Calculations on the reaction [C6H12BO2]* + HfCl4 → Cl* + [C6H12BO2]HfCl3* at a full inhibitor layer of pinacolborane (bound by HBpin → BC6H12O2* + ½ H2; 2.7 per nm²) on bare (111) face of copper (in-plane cell area 1.48 nm²) with rev-vdW-DF2//r²SCAN+rVV10 (remark: not checked against measurements; the top may be a constrained point on the way into the layer) yield an apparent barrier (transition state vs. separated reactants) of 1.62 eV. Calculations on tris(acetylacetonato)iridium adsorbed on bare TiN(100) (1.78 nm² cell) with transition-state theory on rev-vdW-DF2//r²SCAN+rVV10 (remark: not checked against measurements; the adsorbed molecule has a nearly broken bond) yield an Ea(molecular desorption, 250 °C) in the Arrhenius rate law of 3.09 eV, a log10[k_des,mol (s⁻¹)] at 150 °C of -14.9, a log10[k_des,mol (s⁻¹)] at 250 °C of -7.8, a log10[k_des,mol (s⁻¹)] at 350 °C of -3.1 and a log10[k_des,mol (s⁻¹)] at 450 °C of 0.3. With HSE06-D3(BJ)//r²SCAN+rVV10, we obtain for the reaction O-H* + GaMe3 → O-GaMe2* + CH4 (GaMe3 = trimethylgallium) at a full inhibitor layer of butanethiol (bound by BuSH + OH* → C4H9S* + H2O; 3.3 per nm²), less one molecule per cell, on amorphous HfO2 with 6.7 OH per nm² (1.19 nm² cell) (remark: not checked against measurements; one patch of a glass that a learned potential made) an apparent barrier (transition state vs. separated reactants) of -0.04 eV, an Ea from the adsorbed state of 1.02 eV, an ETS(inhibited) − ETS(uninhibited), each at its best site of 0.56 eV, a ΔE, separated reactants → adsorbed products of -0.99 eV and a ΔE, separated reactants → separated products of -0.85 eV. Calculations on dicarbonyl(methylcyclopentadienyl)(nitrosyl)molybdenum adsorbed on a full inhibitor layer of butanethiol (bound by BuSH → C4H9S* + ½ H2; 6.1 per nm²) on bare (110) face of tungsten (in-plane cell area 1.48 nm²) with rev-vdW-DF2//r²SCAN+rVV10 (remark: not checked against measurements) yield an E_ads of the molecule (negative = bound) of -0.38 eV. Calculations on the reaction [C4H9S]* + Ru(EtCp)2 → EtCp* + [C4H9S]Ru(EtCp) (Ru(EtCp)2 = bis(ethylcyclopentadienyl)ruthenium) at a full inhibitor layer of butanethiol (bound by BuSH → C4H9S* + H*; 4.4 per nm²), less one molecule per cell, on NiSi(010) without adsorbates, in the Pnma convention that takes b as the shortest axis (1.13 nm² periodic slab, gas held at 10 Pa) with transition-state theory on rev-vdW-DF2//r²SCAN+rVV10 (remark: not checked against measurements; from a constrained structure, not a true saddle; the reference layer relaxed to a lower form; the slab has a lower form; with estimated vibrations) yield a common logarithm of the net per-site reaction rate in s⁻¹ at 150 °C, competition from other reactions ignored of -36.8, a common logarithm of the net per-site reaction rate in s⁻¹ at 250 °C, competition from other reactions ignored of -30.0 and a common logarithm of the net per-site reaction rate in s⁻¹ at 350 °C, competition from other reactions ignored of -25.4. Calculations on H2 adsorbed on AlN(0001), with NH2 on three in four of the top Al atoms and NH3 on the rest, carrying the product of N-H* + RuCp2 → N-Ru(C5H5)* + CpH (in-plane cell area 1.00 nm²) with r²SCAN+rVV10 (remark: the polar slab has an unscreened field; the reference surface relaxed to a lower form) yield a closest H···N contact, H of the molecule to N of the surface of 2.82 Å and a net charge of the adsorbed molecule by Bader charge analysis of 0.00 e. Calculations on the reaction O-[C3H9Si]* + Ta(NtBu)(NMe2)3 → O-Ta(NtBu)(NMe2)2* + [C3H9Si]NMe2 (Ta(NtBu)(NMe2)3 = (tert-butylimido)tris(dimethylamido)tantalum) at a full inhibitor layer of (dimethylamino)trimethylsilane (bound by SiMe3(NMe2) + H* → SiC3H9* + C2H7N; 2.8 per nm²), less one molecule per cell, on amorphous SiO2 with 4.1 OH/nm² (in-plane cell area 1.45 nm²) with r²SCAN+rVV10 (remark: not checked against measurements; one patch of a glass that a learned potential made; the slab has a lower form) yield a ΔE, separated reactants → adsorbed products of 0.54 eV and a ΔE, separated reactants → separated products of 0.16 eV. Calculations on the reaction Ru(tmm)(CO)3 → C7H5O3Ru* + H* (by C-H scission, and then H2O leaves to the gas; Ru(tmm)(CO)3 = tricarbonyl(trimethylenemethane)ruthenium) at a full inhibitor layer of (dimethylamino)trimethylsilane (bound by SiMe3(NMe2) + H* → SiC3H9* + C2H7N; 2.8 per nm²) on model of the native oxide film on cobalt, wurtzite CoO(0001) with bridging OH at a surface density of 5.7 nm⁻² (1.40 nm² periodic slab, gas held at 10 Pa) with transition-state theory on optB88-vdW//r²SCAN+rVV10 (remark: not checked against measurements; an unconfirmed saddle; this method nearly closes the oxide's gap; with estimated vibrations) yield an Arrhenius activation energy referenced to the adsorbed state at 250 °C of 2.95 eV, a log10 of the rate constant from the adsorbed state in s⁻¹ at 250 °C of -15.4, a log10 kr (reverse reaction, kr in s⁻¹) at 250 °C of 10.4 and a log10 of the reaction probability at 250 °C of -33.9. Calculations on methoxo(methyl)bis(methylcyclopentadienyl)hafnium adsorbed on Si(100)-(2×1) with one Si–OH and one Si–H per dimer and all Si–OH sites along the same edge of the row (in-plane cell area 1.18 nm²) with r²SCAN+rVV10 yield a shift in the slab cell's dipole moment caused by adsorption (positive end towards vacuum counted as positive) of 0.44 e Å, a zero-point energy correction to the adsorption energy of 0.07 eV and an adsorption entropy ΔS_ads at 250 °C and 1 bar, harmonic approximation of -236 J/(mol K). With r²SCAN+rVV10, we obtain for the reaction Hf(MeCp)2Me(OMe) → C14H19HfO* + H* (by C-H scission; Hf(MeCp)2Me(OMe) = methoxo(methyl)bis(methylcyclopentadienyl)hafnium) on bare (111) face of platinum (in-plane cell area 1.07 nm²) (remark: this method missed its lab check on barriers; its electronic state is in doubt) an Ea from the adsorbed state of 0.78 eV and an apparent barrier (transition state vs. separated reactants) of -1.34 eV. Calculations on the reaction Co(C5H5)* + H2 → CoH* + CpH on amorphous Si3N4 with 4.3 NH2 and 4.3 NH per nm², carrying the product of N-H* + CoCp2 → N-Co(C5H5)* + CpH (1.16 nm² periodic slab, gas held at 10 Pa) with transition-state theory on HSE06-D3(BJ)//r²SCAN+rVV10 (remark: not checked against measurements; a bond of the adsorbed molecule is much longer than in the gas; includes a rearrangement of the surface; its edge-sharing tetrahedra may be unusually reactive; one patch of a glass that a learned potential made; the precursor's own reaction is doubtful; the reference surface relaxed to a lower form; the slab has a lower form) yield an Arrhenius activation energy referenced to the adsorbed state at 250 °C of 0.87 eV and a log10 of the rate constant from the adsorbed state in s⁻¹ at 250 °C of 4.9. Calculations on the reaction Ru(C6H6)(chd) → Ru(C6H6)* + chd* (Ru(C6H6)(chd) = (benzene)(1,3-cyclohexadiene)ruthenium) on bare C54-TiSi2(001) (1.57 nm² cell, gas at 10 Pa) with transition-state theory on rev-vdW-DF2//r²SCAN+rVV10 (remark: this method missed its lab check on sticking probabilities; from a constrained structure, not a true saddle; its electronic state is in doubt; other bonds change too; the adsorbed molecule has a nearly broken bond; the slab has a lower form; with estimated vibrations) yield a common logarithm of the net per-site reaction rate in s⁻¹ at 150 °C, competition from other reactions ignored of 3.6, a common logarithm of the net per-site reaction rate in s⁻¹ at 250 °C, competition from other reactions ignored of 4.1, a common logarithm of the net per-site reaction rate in s⁻¹ at 350 °C, competition from other reactions ignored of 4.1 and a common logarithm of the net per-site reaction rate in s⁻¹ at 450 °C, competition from other reactions ignored of 4.1. With transition-state theory on rev-vdW-DF2//r²SCAN+rVV10, we obtain for the reaction O-H* + MoCl5 → O-MoCl4* + HCl at a full inhibitor layer of trimethoxy(phenyl)silane (bound by SiPh(OMe)3 + H* → SiC8H11O2* + CH4O; 1.8 per nm²), less one molecule per cell, on amorphous Al2O3 with 7.2 OH/nm² (1.11 nm² periodic slab, gas held at 10 Pa) (remark: not checked against measurements; one patch of a glass that a learned potential made; the slab has a lower form; with estimated vibrations) an Arrhenius activation energy referenced to the adsorbed state at 400 °C of 0.65 eV, a log10 of the rate constant from the adsorbed state in s⁻¹ at 400 °C of 8.3, a log10 kr (reverse reaction, kr in s⁻¹) at 400 °C of 8.7 and a log10 of the reaction probability at 400 °C of -0.1. With r²SCAN+rVV10, we obtain for the reaction O-[C6H11]* + HfCl4 → O-HfCl3* + [C6H11]Cl at a full inhibitor layer of 3-hexyne (bound by hexyne + H* → C6H11*; 2.7 per nm²), less one molecule per cell, on amorphous WO3 with 4.1 OH per nm² (a model of tungsten's native oxide) (1.46 nm² cell) (remark: not checked against measurements; from a constrained structure, not a true saddle; its electronic state is in doubt; one patch of a glass that a learned potential made; other bonds change too) an apparent barrier (transition state vs. separated reactants) of 1.59 eV and an Ea from the adsorbed state of 2.62 eV. Calculations on the initial uptake of dicarbonyl(cyclopentadienyl)(ethyl)ruthenium with no inhibitor on clean TiN(100) versus amorphous SiO2 with a surface OH density of 4.1 per nm² (precursor pressure at the surface 10 Pa) with transition-state theory on optB88-vdW//r²SCAN+rVV10 (no better than guessing on published processes) (remark: r2SCAN+rVV10 missed its lab check on sticking probabilities; first steps on ideal surfaces, not a film's selectivity; one patch of a glass that a learned potential made; the slab has a lower form; this approach missed its lab check on selectivity; uptake on SiO2 is rough; uptake on TiN(100) may be too high) yield an orders of magnitude in uptake-rate ratio, TiN(100) over SiO2, at 250 °C of 1.8 and an orders of magnitude in uptake-rate ratio, TiN(100) over SiO2, at 350 °C of 1.5. With rev-vdW-DF2//r²SCAN+rVV10, we obtain for the reaction O-H* + Ru(tmm)(CO)3 → O-Ru(CO)3(tmm·H)* (Ru(tmm)(CO)3 = tricarbonyl(trimethylenemethane)ruthenium) on hydroxylated hexagonal La2O3(0001) slab with a surface OH concentration of 10.0 nm⁻² (in-plane cell area 1.20 nm²) (remark: not checked against measurements; the slab has a lower form; the surface has many forms, and lower ones may exist) a ΔE, separated reactants → adsorbed products of -0.13 eV. With transition-state theory on optB88-vdW//r²SCAN+rVV10, we obtain for bis(ethylcyclopentadienyl)ruthenium adsorbed on a full inhibitor layer of butanethiol (bound by BuSH → C4H9S* + ½ H2; 5.0 per nm²) on Mo(110), with half a layer of O in threefold hollows (2×1) (1.82 nm² cell, gas at 10 Pa) (remark: not checked against measurements; with estimated vibrations) a base-10 logarithm of the equilibrium fractional coverage of the intact adsorbate at 250 °C, without reactions of -5.2. Calculations on the reaction MoO2Br* + H2 → MoHOBr(OH)* on Cu2O(100) with 5.6 bridging OH per nm² (a model of copper's native oxide), carrying the product of O-H* + MoO2Br2 → O-MoO2Br* + HBr (1.43 nm² cell, gas at 10 Pa) with transition-state theory on HSE06-D3(BJ)//r²SCAN+rVV10 (remark: not checked against measurements; a lower path may exist; its electronic state is in doubt; the path was followed in a higher electronic state; the product can fall back, so it assumes a further step that takes 1 s; with estimated vibrations) yield a common logarithm of the net per-site reaction rate in s⁻¹ at 150 °C, competition from other reactions ignored of -16.7, a common logarithm of the net per-site reaction rate in s⁻¹ at 250 °C, competition from other reactions ignored of -15.7, a common logarithm of the net per-site reaction rate in s⁻¹ at 350 °C, competition from other reactions ignored of -15.0 and a common logarithm of the net per-site reaction rate in s⁻¹ at 450 °C, competition from other reactions ignored of -14.5. With HSE06-D3(BJ)//r²SCAN+rVV10, we obtain for MoCl5 adsorbed on GaN(0001) slab in which three of every four top gallium atoms carry OH and the fourth carries H2O (in-plane cell area 1.05 nm²) (remark: not checked against measurements; a lower, reacted state exists; includes a surface proton's move; the polar slab has an unscreened field; the slab has a lower form) an E_ads of the molecule (negative = bound) of -2.20 eV. Calculations on the reaction [C4H9O3P]H* + Ru(EtCp)2 → [C4H9O3P]Ru(EtCp)* + EtCpH (Ru(EtCp)2 = bis(ethylcyclopentadienyl)ruthenium) at a full inhibitor layer of butylphosphonic acid (bound by BuPO3H2 + OH* → PC4H10O3* + H2O; 3.4 per nm²) on Mo native oxide, modeled as a-MoO3 with 4.1 OH/nm² (1.46 nm² periodic slab, gas held at 10 Pa) with transition-state theory on rev-vdW-DF2//r²SCAN+rVV10 (remark: not checked against measurements; a structure isn't fully relaxed; its electronic state is in doubt; may be too low, as electrons probably enter the slab's coarsely sampled conduction band; one patch of a glass that a learned potential made; the product can fall back, so it assumes a further step that takes 1 s; with estimated vibrations) yield a common logarithm of the net per-site reaction rate in s⁻¹ at 150 °C, competition from other reactions ignored of -21.7, a common logarithm of the net per-site reaction rate in s⁻¹ at 250 °C, competition from other reactions ignored of -17.4 and a common logarithm of the net per-site reaction rate in s⁻¹ at 350 °C, competition from other reactions ignored of -14.6. Calculations on HfCl4 adsorbed on a full inhibitor layer of (dimethylamino)trimethylsilane (bound by SiMe3(NMe2) → SiC4H12N* + CH3*; 1.1 per nm²) on clean tungsten-terminated WC(0001) (0.88 nm² periodic slab, gas held at 10 Pa) with transition-state theory on r²SCAN+rVV10 (remark: not checked against measurements; with estimated vibrations) yield a base-10 logarithm of the equilibrium fractional coverage of the intact adsorbate at 250 °C, without reactions of 0.0. With rev-vdW-DF2//r²SCAN+rVV10, we obtain for the reaction O-H* + Ru(EtCp)2 → O-Ru(EtCp)* + EtCpH (Ru(EtCp)2 = bis(ethylcyclopentadienyl)ruthenium) on hydroxylated rutile SnO2(110), with 4.7 terminal OH and 4.7 bridging OH per nm² (1.29 nm² cell) (remark: r2SCAN+rVV10 missed its lab check on barriers; an electron probably moves on adsorption; sensitive to the slab's thickness) an Ea from the adsorbed state of 2.09 eV. With transition-state theory on optB88-vdW//r²SCAN+rVV10 (no better than guessing on published processes), we obtain for the initial uptake of (cyclopentadienyl)trimethoxohafnium with no inhibitor on adsorbate-free Cu(111) paired with hydroxylated monoclinic-phase ZrO2(-111) bearing 4.5 bridging OH per square nanometre (precursor pressure at the surface 10 Pa) (remark: r2SCAN+rVV10 missed its lab check on sticking probabilities; first steps on ideal surfaces, not a film's selectivity; the limits are for a further step that takes 1 s or no time; this approach missed its lab check on selectivity; uptake on ZrO2 may be too high) a lower bound on log10 of the ratio of uptake rates, Cu(111) to ZrO2, at 150 °C of -5.4 and a lower bound on log10 of the ratio of uptake rates, Cu(111) to ZrO2, at 350 °C of -7.3. With transition-state theory on r²SCAN+rVV10, we obtain for the reaction HfCl4 → HfCl3* + Cl* at a full inhibitor layer of octylphosphonic acid (bound by OctPO3H2 → PC8H18O3* + ½ H2; 5.7 per nm²) on bare (0001) face of ruthenium (1.57 nm² periodic slab, gas held at 10 Pa) (remark: not checked against measurements; from a constrained structure, not a true saddle; includes a rearrangement of the surface; the final products' energy is unknown; with estimated vibrations) a common logarithm of the net per-site reaction rate in s⁻¹ at 150 °C, competition from other reactions ignored of -37.4, a common logarithm of the net per-site reaction rate in s⁻¹ at 250 °C, competition from other reactions ignored of -30.4 and a common logarithm of the net per-site reaction rate in s⁻¹ at 350 °C, competition from other reactions ignored of -25.6. Calculations on tetrakis(dimethylamido)hafnium adsorbed on a full inhibitor layer of (dimethylamino)trimethylsilane (bound by SiMe3(NMe2) + H* → SiC3H9* + C2H7N; 3.3 per nm²), less one molecule per cell, on Si0.5Ge0.5(100) surface with each dimer's Si bearing OH and its Ge bearing H, on alternate sides of the dimer row (in-plane cell area 1.22 nm²) with transition-state theory on optB88-vdW//r²SCAN+rVV10 (remark: not checked against measurements; one random arrangement of the alloy; with estimated vibrations) yield an Ea(molecular desorption, 250 °C) in the Arrhenius rate law of 0.95 eV, a log10[k_des,mol (s⁻¹)] at 150 °C of 7.8, a log10[k_des,mol (s⁻¹)] at 250 °C of 10.0 and a log10[k_des,mol (s⁻¹)] at 350 °C of 11.4. With transition-state theory on r²SCAN+rVV10, we obtain for tetrakis(dimethylamido)hafnium adsorbed on a full inhibitor layer of ethanol (bound by EtOH → C2H5O* + ½ H2; 7.8 per nm²), less one molecule per cell, on clean c-TaN(100), distorted (1.54 nm² periodic slab, gas held at 10 Pa) (remark: not checked against measurements; its electronic state is in doubt; the ideal slab's distortion is peculiar to this cell; with estimated vibrations) a base-10 logarithm of the equilibrium fractional coverage of the intact adsorbate at 250 °C, without reactions of -9.7. With transition-state theory on rev-vdW-DF2//r²SCAN+rVV10, we obtain for the reaction [C6H6N]* + MoCl5 → Cl* + [C6H6N]MoCl4 at a full inhibitor layer of aniline (bound by aniline + OH* → C6H6N* + H2O; 4.9 per nm²), less one molecule per cell, on hydroxylated (0001) face of hexagonal wurtzite ZnO with OH in bridging positions at 5.6 groups per nm² (1.44 nm² periodic slab, gas held at 10 Pa) (remark: not checked against measurements; from a constrained structure, not a true saddle; the adsorbed precursor is ionized, so this holds only at about one per cell; the polar slab has an unscreened field; the reference layer relaxed to a lower form; with estimated vibrations) an Arrhenius activation energy referenced to the adsorbed state at 400 °C of 1.79 eV and a log10 of the rate constant from the adsorbed state in s⁻¹ at 400 °C of -1.3. With transition-state theory on optB88-vdW//r²SCAN+rVV10, we obtain for the reaction Mo(CO)2(NO)* + H2 → Mo(CO)(NO)(H2)* + CO (with further changes of bonds, with the co-reactant's H-H bond parted) on hydroxylated monoclinic ZrO2(-111), with 4.5 bridging OH per nm², carrying the product of O-H* + Mo(MeCp)(CO)2(NO) → O-Mo(CO)2(NO)* + MeCpH (1.33 nm² periodic slab, gas held at 10 Pa) (remark: not checked against measurements; the reference surface relaxed to a lower form) an Arrhenius activation energy referenced to the adsorbed state at 250 °C of 1.05 eV, a log10 of the rate constant from the adsorbed state in s⁻¹ at 250 °C of 0.0, a log10 kr (reverse reaction, kr in s⁻¹) at 250 °C of 12.4 and a log10 of the reaction probability at 250 °C of -12.1. Calculations on HfCl4 adsorbed on a full inhibitor layer of aniline (bound by aniline → C6H6N* + ½ H2; 3.0 per nm²) on bare (111) face of rhodium (in-plane cell area 0.99 nm²) with transition-state theory on rev-vdW-DF2//r²SCAN+rVV10 (remark: not checked against measurements; its electronic state is in doubt; r2SCAN+rVV10's magnetism here may be an artefact; with estimated vibrations) yield an Ea(molecular desorption, 250 °C) in the Arrhenius rate law of 0.89 eV, a log10[k_des,mol (s⁻¹)] at 150 °C of 6.8, a log10[k_des,mol (s⁻¹)] at 250 °C of 8.9 and a log10[k_des,mol (s⁻¹)] at 350 °C of 10.2. Calculations on MoCl5 adsorbed on a full inhibitor layer of ethanol (bound by EtOH → C2H5O* + ½ H2; 5.4 per nm²), less one molecule per cell, on bare (0001) face of cobalt (1.47 nm² periodic slab, gas held at 10 Pa) with transition-state theory on optB88-vdW//r²SCAN+rVV10 (remark: not checked against measurements; the reference layer relaxed to a lower form; with estimated vibrations) yield a base-10 logarithm of the equilibrium fractional coverage of the intact adsorbate at 400 °C, without reactions of 0.0. With transition-state theory on HSE06-D3(BJ)//r²SCAN+rVV10, we obtain for the reaction O-H* + MoCp2H2 → O-MoH(C5H5)2* + H2 (MoCp2H2 = bis(cyclopentadienyl)dihydridomolybdenum) on amorphous Ta2O5 with 4.7 OH per nm² (1.27 nm² cell, gas at 10 Pa) (remark: r2SCAN+rVV10 missed its lab check on sticking probabilities; a lower path may exist; a structure isn't fully relaxed; one patch of a glass that a learned potential made; the slab has a lower form) a common logarithm of the net per-site reaction rate in s⁻¹ at 150 °C, competition from other reactions ignored of -6.0, a common logarithm of the net per-site reaction rate in s⁻¹ at 250 °C, competition from other reactions ignored of -2.5, a common logarithm of the net per-site reaction rate in s⁻¹ at 350 °C, competition from other reactions ignored of -1.5 and a common logarithm of the net per-site reaction rate in s⁻¹ at 450 °C, competition from other reactions ignored of -1.4. With transition-state theory on optB88-vdW//r²SCAN+rVV10 (no better than guessing on published processes), we obtain for the initial uptake of MoOCl4 with no inhibitor on bare Pt(111) versus amorphous SiO2 with 4.1 OH per nm² (precursor at 10 Pa) (remark: r2SCAN+rVV10 missed its lab check on sticking probabilities; first steps on ideal surfaces, not a film's selectivity; one patch of a glass that a learned potential made; the slab has a lower form; this approach missed its lab check on selectivity; uptake on Pt(111) may be too high) a log10 uptake rate on Pt(111) minus log10 uptake rate on SiO2 at 250 °C of 1.1.